Calculated properties

ZrB2 in P6/mmm, Sn migration by the vacancy mechanism, on Zr's site, paired with a vacancy of Zr by r2SCAN (remark: this method missed its lab check; may not be converged with the cell's size) -> activation energy of diffusion at a fixed vacancy concentration 4.55 eV
ScAl in Pm-3m, #221, vacancy-assisted platinum migration, substitutional on the Sc site, paired with V_Sc by optB86b-vdW on r2SCAN geometries (remark: the same calculation in r2SCAN missed its lab check; the whole cell distorts, so it may depend on the cell's size; may not be converged with the cell's size; an upper bound) -> activation energy of diffusion at a fixed vacancy concentration 0.89 eV
Ni2Al3 in P-3m1, #164, vacancy-assisted zinc migration, substitutional on the Ni site, paired with V_Ni by PBEsol on r2SCAN geometries (remark: the same calculation in r2SCAN missed its lab check; an upper bound) -> activation energy of diffusion at a fixed vacancy concentration 2.73 eV
NiAl in Pm-3m, #221, vacancy-assisted cadmium migration, substitutional on the Ni site, paired with V_Ni by PBEsol on r2SCAN geometries (remark: the same calculation in r2SCAN missed its lab check; an upper bound) -> activation energy of diffusion at a fixed vacancy concentration 2.53 eV